DFT results

## Hf5N4 (space group R-3m, rhombohedral), (10-11) facet, slab thickness = 8.2 Å
DFT (r2SCAN) results
electron work function: 3.91 eV

## TaCoNi2 (space group I-4m2, tetragonal)
hybrid DFT (HSE06) results
N(E) within ~0.2 eV of EF: 0.450 states/eV per atom
avg. Fermi velocity vF: 4.794 10⁵ m/s

## In6P2As3Sb (space group P1), neutral Sb-on-As antisite (site 1 of 3), 24-atom cell, from the pure elements
hybrid DFT (HSE06) results
E_form: 0.50 eV

## W3VS5Se3 (space group P3m1, trigonal)
r²SCAN+D3(BJ) results
N(E) within ~0.4 eV of EF: 0.110 states/eV per atom
spin polarisation in the vicinity of the Fermi level: -38.94 %
maximum local spin moment: 0.963 μ_B

## NbMo3S3Se5 (space group Cm, monoclinic), neutral vacancy on the Mo sublattice (V_Mo) (next to 2 S and 4 Se), 24 atoms per supercell
r²SCAN+rVV10 results
N(E) within ~0.4 eV of EF: 0.452 states/eV per atom

## spinel Ni2GeO4
MS-B86bl results
maximum local spin moment: 1.652 μ_B
measured: ordered moment = 2.2 μB (spinel, for Ni, neutron diffraction)

## Mg2Sc3Cu (space group P4/mmm), (110) surface, 4.6 Å film
DFT (r2SCAN) results
E_surf: 1.14 J/m^2

## Cs2AuH5 (space group I4mm, tetragonal), (100) facet, slab thickness = 6.2 Å
HSEsol results
ionization energy: 3.63 eV

## K2MgC2O6 (space group R-3m, rhombohedral), neutral H interstitial defect (H_i), relative to the pure elements, supercell of 33 atoms
DFT (r2SCAN) results
remark: doubtful: it includes the strain energy of another functional's geometry
E_form: 2.73 eV

## SrWO4 (space group C2/c, monoclinic), Ge substitutional on W (Ge_W), substitution level 1/4
hybrid DFT (HSE06) results
computed largest Eg near the Fermi energy: 3.630 eV
computed energy gap between occupied and unoccupied states: 1.724 eV
total spin moment per cell: 2 μ_B
maximum local spin moment: 0.678 μ_B

## ordered CdS0.4Se0.6 (space group C2, monoclinic), (100) facet, slab thickness = 4.7 Å
hybrid DFT (HSE06) results
mean distance to the closest neighbouring atom: 2.468 Å
z_max − z_min of the slab's atomic positions: 3.706 Å
shortest interatomic distance: 2.376 Å

## Pt4Cu3Al (space group C2/m, monoclinic), Co substitutional on Pt (Co_Pt), substitution level 1/16
DFT (r2SCAN) results
N(E) within ~0.4 eV of EF: 0.402 states/eV per atom
spin polarisation in the vicinity of the Fermi level: -7.09 %
total spin moment per cell: 2.188 μ_B
maximum local spin moment: 2.002 μ_B